{"formula": "CrNbCN", "sg": "R3m", "xc": "r²SCAN", "longitudinal speed of sound in a polycrystal [km/s]": 8.385, "transverse speed of sound in a polycrystal [km/s]": 4.892, "elastic Debye temperature [K]": 748.2}